DFT results

At the LAK on r2SCAN geometries level, a Zn atom (bonded to 4 O and 1 H; to 5 O without the defect; 2.09 Å from the defect) at an O vacancy holding one H (charge +1; as H on metal; the missing O was bonded to 1 Ga and 3 Zn; nearest metals Zn at 1.7 Å, Zn at 2.1 Å, Zn at 2.2 Å, Ga at 3.0 Å and Zn at 3.4 Å) in amorphous Ga-Zn-O with Ga:Zn = 1:5 (remark: such values missed their lab check; a learned potential made the glass) shows a quadrupole coupling C_Q of ⁶⁷Zn of 17.6 MHz.